Simulation summary

When Au2 Mg1 Sc1 (Fm-3m) is calculated with r²SCAN, the plasma frequency is 6.76 eV, the rms Fermi velocity is 8.31 ×10⁵ m/s and the resistivity times mean free path is 9.22 ×10⁻¹⁶ Ω m².
We ran r²SCAN on As1 S1 Y1 (Pnma) and found that its mean Bader basin volume (Y) is 14.3 Å³, its mean Bader basin volume (As) is 22.8 Å³ and its mean Bader basin volume (S) is 25.4 Å³.
When orthorhombic CaGe2O5 is calculated with HSE, the computed band gap is 4.88 eV.
We ran r²SCAN on Os1 V2 W1 (Fm-3m) and found that its formation energy is -0.30 eV per atom.
We ran r2SCAN+rVV10 shifted to the HSE06 gap on N1 S1 Ta1 (R-3m) and found that its refractive index at long wavelengths is 3.21, its electronic permittivity is 10.3, its refractive index at 589 nm is 3.67, its birefringence at long wavelengths is 0.475, its birefringence at 589 nm is 0.780 and its onset of direct absorption at 1 per μm is 1.56 eV.
When Ag4 Ge2 Te5 (R-3m) is calculated with r2SCAN+rVV10, the interband ε2 (3 eV) is 15 and the interband ε2 (5 eV) is 5.0.
When mercury(I) tellurite (Pma2) is calculated with r2SCAN+rVV10, the mean Bader basin volume (Hg) is 26.2 Å³, the mean Bader basin volume (Te) is 20.8 Å³ and the mean Bader basin volume (O) is 14.5 Å³.
We ran r2SCAN+U on Ni2GeF8 (C2/m) and found that its electron density of states mass is 5.8 m_e, its effective density of conduction states at 300 K is 3.5e+20 per cm³, its distance to the next conduction band of its spin is 0.14 eV, its hole mass is 20 m_e, its hole density of states mass is 18 m_e and its effective density of valence states at 300 K is 1.9e+21 per cm³.
When Ag1 Cu4 La2 Sn3 (P-4m2) is calculated with r²SCAN, the plasma frequency is 4.06 eV, the rms Fermi velocity is 6.24 ×10⁵ m/s, the resistivity times mean free path is 20.2 ×10⁻¹⁶ Ω m², the lowest plasma frequency is 3.15 eV, the highest plasma frequency is 4.45 eV and the resistivity times mean free path along best axis is 17.1 ×10⁻¹⁶ Ω m².
When δ-lanthanum metaborate is calculated with r²SCAN, the electrons per atom (filled shells, La 5d) is 1.0, the band centre from the valence band top (filled shells, La 5d) is -2.69 eV, the electrons per atom (filled shells, La 4f) is 0.2, the band centre from the valence band top (filled shells, La 4f) is -1.74 eV, the electrons per atom (filled shells, B 2p) is 1.1 and the band centre from the valence band top (filled shells, B 2p) is -5.74 eV.
We ran r2SCAN+rVV10 on titanium(IV) chloride (P21/c) and found that its elastic constant (C11) is 15.5 GPa, its elastic constant (C12) is 4.7 GPa, its elastic constant (C13) is 4.3 GPa, its elastic constant (C22) is 15.3 GPa, its elastic constant (C23) is 5.3 GPa and its elastic constant (C33) is 14.9 GPa.
We ran r²SCAN on Fe1 Sc1 Zn1 (Imma) and found that its field gradient Vzz (Zn) is -4.74 ×10²¹ V/m², its field gradient's asymmetry (Zn) is 0.47, its quadrupole coupling size (Zn) is 14.0 MHz and its highest NQR line (Zn) is 4.03 MHz.
We ran r²SCAN on Bi1 Ca3 Pd8 (R3m) and found that its nearest neighbours (Pd–Pd) is 2.69 Å, its nearest neighbours (Pd–Bi) is 2.96 Å and its nearest neighbours (Ca–Pd) is 3.07 Å.
We ran r2SCAN+U+rVV10 on Cl8 Ge2 K1 V1 (P-1) and found that its energy above hull is 57 meV/atom and its density is 2.83 g/cm³.
When Cr1 S4 Se2 Ta2 (R3m) is calculated with r2SCAN+rVV10, the mean Bader basin volume (Cr) is 10.2 Å³, the mean Bader basin volume (Ta) is 12.6 Å³, the mean Bader basin volume (Se) is 25.3 Å³ and the mean Bader basin volume (S) is 23.3 Å³.
When Al7 La6 (R-3m) is calculated with r²SCAN, the plasma frequency is 2.53 eV, the rms Fermi velocity is 3.34 ×10⁵ m/s, the resistivity times mean free path is 28.9 ×10⁻¹⁶ Ω m², the lowest plasma frequency is 2.15 eV, the highest plasma frequency is 2.69 eV and the resistivity times mean free path along best axis is 25.9 ×10⁻¹⁶ Ω m².
We ran r2SCAN+rVV10 on Be1 Te2 Zn1 (Cm) and found that its bulk modulus is 56 GPa.
We ran r²SCAN on La2Zr2O7 (C2/m) and found that its hydrostatic bulk modulus is 86.3 GPa. Experimentally, La2Zr2O7 (pyrochlore, Fd-3m) has a bulk modulus of 171 GPa (298 K, value for fully dense material, ultrasonic pulse-echo).
We ran r²SCAN on Co1 Fe1 Ir6 (P4/mmm) and found that its electrons per atom (filled shells, Fe 3d) is 6.5, its band centre from the Fermi level (filled shells, Fe 3d) is -3.65 eV, its electrons per atom (filled shells, Co 3d) is 7.6, its band centre from the Fermi level (filled shells, Co 3d) is -2.93 eV, its electrons per atom (filled shells, Ir 5d) is 7.9 and its band centre from the Fermi level (filled shells, Ir 5d) is -3.58 eV.
When Be1 Cd4 Te5 (I-4) is calculated with GW (G0W0@r2SCAN), the computed band gap is 2.23 eV.
When Ho1 K3 Pr2 Te6 (C2/m) is calculated with r2SCAN+rVV10, the mean Bader basin volume (K) is 22.3 Å³, the mean Bader basin volume (Pr) is 22.2 Å³, the mean Bader basin volume (Ho) is 17.7 Å³ and the mean Bader basin volume (Te) is 51.4 Å³.
We ran r²SCAN on RuPtAg (P4/nmm) and found that its reflectance (450 nm) is 68 %, its reflectance (550 nm) is 77 %, its reflectance (633 nm) is 75 % and its reflectance (650 nm) is 75 %.
When As1 Bi1 C2 Hf4 (P-6m2) is calculated with r²SCAN, the colour CIELAB (L*) is 80, the colour CIELAB (a*) is -5, the colour CIELAB (b*) is 13 and the colour CIELAB (C*) is 14.
We ran r²SCAN on Zr6AuIn (Pm-3) and found that its elastic constant (C11) is 219 GPa, its elastic constant (C12) is 57.8 GPa and its elastic constant (C44) is 47.4 GPa.